[ωB97X-D3(BJ)] transition state of the gas-phase silylation MoCp2Cl2 + SiH4 → Mo(SiH3)CpCl2 + CpH, reaction in the triplet state: fragment spin population of reactant 1 = 1.96
[ωB97X-D3(BJ)] post-reaction complex for the gas-phase ligand metathesis MoF5 + AlI3 → MoF4I + AlFI2, doublet state: fragment spin population of reactant 1 = 0.89